Ag2FeSiS4 (Pc) was studied in r²SCAN and HSE06, where its electronic permittivity equals 5.75, its ionic permittivity equals 2.43, its refractive index equals 2.40, its birefringence equals 0.086, its reflectance below the gap equals 0.169 and its electronic polarisability equals 24.4 Å³ per formula unit.
Within DFT (r2SCAN), hexagonal Rb2TiF6 (P6_3mc, #186) is found to have an electronic permittivity of 2.20, an ionic permittivity of 4.38, a refractive index of 1.48, a birefringence of 0.016, a reflectance below the gap of 0.038 and an electronic polarisability of 10.2 Å³ per formula unit.